DFT results

Within HSE06+D3(BJ), ordered P2Se0.25S0.75 (P1) is found to have an enthalpy of formation of -0.05 eV atom⁻¹.

Within AM05, Pt8CuMn (P4/m) (remark: not the ground state; doubtful: it includes the strain energy of another functional's geometry) is found to have an enthalpy of formation of -0.11 eV atom⁻¹.

TaKF6 (Fm-3m) was studied in PET-MAD-S 1.6 (machine-learned potential), where its enthalpy of formation equals -3.52 eV atom⁻¹.

Within SCAN, Al2Ag2Se3Te (C2) (remark: doubtful: it includes the strain energy of another functional's geometry) is found to have an enthalpy of formation of -0.62 eV atom⁻¹.

Within DFT-HSE06, LuY3B4 (Cm) is found to have an enthalpy of formation of -0.44 eV atom⁻¹.

ScCa2N3 (Immm) was studied in DFT-r2SCAN, where its enthalpy of formation equals -0.95 eV atom⁻¹.

Within MACE-MPA-0 (machine-learned potential), half-Heusler IrZrAs (F-43m) is found to have an enthalpy of formation of -0.87 eV atom⁻¹.

InNaGeF6 (P312) was studied in DFT-PBEsol, where its enthalpy of formation equals -2.42 eV atom⁻¹.

Within DFT-r2SCAN, Ge4Se2STe (Cmmm) is found to have an enthalpy of formation of -0.09 eV atom⁻¹.

InRbS2 (R-3m) was studied in DFT-r2SCAN, where its enthalpy of formation equals -1.10 eV atom⁻¹.

LaMoGeN (P4/nmm) was studied in PET-OMat-S (machine-learned potential), where its enthalpy of formation equals -0.70 eV atom⁻¹.

AgCdCl3 (P-31m) was studied in SevenNet-0 (machine-learned potential), where its enthalpy of formation equals -0.92 eV atom⁻¹.

Within PBEsol+D3(BJ), CdAg2GeS2Se2 (Fmm2) (remark: doubtful: it includes the strain energy of another functional's geometry) is found to have an enthalpy of formation of -0.22 eV atom⁻¹.

Within rVV10, H2Mg2O3 (P-3m1) is found to have an enthalpy of formation of -2.14 eV atom⁻¹.

Within DFT-PBEsol, ZnAg3La2 (Cm) is found to have an enthalpy of formation of -0.31 eV atom⁻¹.

Within AM05, ordered Hg0.5Cd0.5Se (R3m) (remark: doubtful: it includes the strain energy of another functional's geometry) is found to have an enthalpy of formation of -0.39 eV atom⁻¹.